| Formula | Symmetry | Case | Method | Remark | Result |
|---|---|---|---|---|---|
| NbTaHg2S4 | Pm | gap: HSE06 | Meep, on r2SCAN+rVV10 | - | mask-induced best-focus difference between two pitches 5.8 nm; dense-line contrast of the mask 96.2 % |
| IrRhLu2 | Fm-3m | gap: HSE06 | Meep, on r2SCAN | - | mask-induced best-focus difference between two pitches 6.6 nm; dense-line contrast of the mask 94.6 % |
| Os2BaSi2 | Fddd | gap: HSE06 | Meep, on r2SCAN | - | mask-induced best-focus difference between two pitches 5.2 nm; dense-line contrast of the mask 97.4 % |
| Al2IrRe2 | I4/mmm | gap: HSE06 | Meep, on PBEsol | - | mask-induced best-focus difference between two pitches 6.3 nm; dense-line contrast of the mask 94.6 % |
| SnZnTb | P63/mmc | gap: HSE06 | an index that was given by hand | with an index that was given by hand | mask-induced best-focus difference between two pitches 6.2 nm; layer thickness d (OD = 3, λ = 193 nm) 44 nm; dense-line contrast of the mask 94.4 %; film refractive index at 193 nm 2.00; film extinction coefficient at 193 nm 2.40 |
| CoMnSi4 | Cmce | gap: HSE06 | Meep, on r2SCAN with the gap of HSE06 | - | mask-induced best-focus difference between two pitches 5.4 nm; dense-line contrast of the mask 94.7 % |
| OsThSb3 | Pbcm | gap: HSE06 | Meep, on r2SCAN | - | mask-induced best-focus difference between two pitches 8.1 nm; dense-line contrast of the mask 92.9 % |
| Al4RhSrSi2 | P4/mmm | gap: HSE06 | Meep, on r2SCAN | - | mask-induced best-focus difference between two pitches 13.2 nm; dense-line contrast of the mask 92.1 % |
| WO3 | R-3c | gap: HSE06 | Meep, on r2SCAN with the gap of HSE06 | - | mask-induced best-focus difference between two pitches 8.8 nm; dense-line contrast of the mask 94.1 % |
| ZrHfO | Cmmm | gap: HSE06 | Meep, on r2SCAN | - | mask-induced best-focus difference between two pitches 7.8 nm; dense-line contrast of the mask 94.8 % |
| TiWO2 | Pmn21 | gap: HSE06 | Meep, on r2SCAN | - | mask-induced best-focus difference between two pitches 6.1 nm; dense-line contrast of the mask 96.9 % |
| NbTa2Ti4Al3O20 | Cm | gap: HSE06 | Meep, on r2SCAN with the gap of HSE06 | - | mask-induced best-focus difference between two pitches 9.5 nm; dense-line contrast of the mask 100 % |
| AlZn2Pt4Ti | P4/mmm | gap: HSE06 | Meep, on PBEsol | - | mask-induced best-focus difference between two pitches 8.3 nm; dense-line contrast of the mask 94.8 % |
| Nb13Ta6Bi4O13 | P4mm | gap: HSE06 | Meep, on r2SCAN | - | mask-induced best-focus difference between two pitches 7.6 nm; dense-line contrast of the mask 94.2 % |
| TaTiO2 | R-3m | gap: HSE06 | Meep, on r2SCAN | - | mask-induced best-focus difference between two pitches 6.5 nm; dense-line contrast of the mask 97.4 % |
| Hf2Ir4InSn | P4/mmm | gap: HSE06 | Meep, on PBEsol | - | mask-induced best-focus difference between two pitches 7.2 nm; dense-line contrast of the mask 93.3 % |
| Ta2BBi | Cmcm | gap: HSE06 | Meep, on r2SCAN | - | mask-induced best-focus difference between two pitches 7.0 nm; dense-line contrast of the mask 94.1 % |
| NiSi2 | Fm-3m | gap: HSE06 | an index that was given by hand | with an index that was given by hand | mask-induced best-focus difference between two pitches 13.6 nm; layer thickness d (OD = 3, λ = 193 nm) 40 nm; dense-line contrast of the mask 91.0 %; film refractive index at 193 nm 1.00; film extinction coefficient at 193 nm 2.75 |
| Ru4CaB4 | P42/n | gap: HSE06 | Meep, on PBEsol | - | mask-induced best-focus difference between two pitches 7.2 nm; dense-line contrast of the mask 94.8 % |
| BiCu2O4 | I41/a | gap: HSE06 | Meep, on r2SCAN+U with the gap of HSE06 | - | mask-induced best-focus difference between two pitches 10.8 nm; dense-line contrast of the mask 100 % |
| CuYSi | P63/mmc | gap: HSE06 | an index that was given by hand | with an index that was given by hand | mask-induced best-focus difference between two pitches 12.5 nm; layer thickness d (OD = 3, λ = 193 nm) 55 nm; dense-line contrast of the mask 92.6 %; film refractive index at 193 nm 1.09; film extinction coefficient at 193 nm 2.05 |
| Hf3Bi | I-4 | gap: HSE06 | Meep, on r2SCAN | - | mask-induced best-focus difference between two pitches 7.1 nm; dense-line contrast of the mask 94.3 % |
| Pb2LaCu3O7 | Pmmm | gap: HSE06 | Meep, on r2SCAN | - | mask-induced best-focus difference between two pitches 6.0 nm; dense-line contrast of the mask 98.9 % |
| PdMgO3 | R-3 | gap: HSE06 | Meep, on r2SCAN with the gap of HSE06 | - | mask-induced best-focus difference between two pitches 9.8 nm; dense-line contrast of the mask 92.4 % |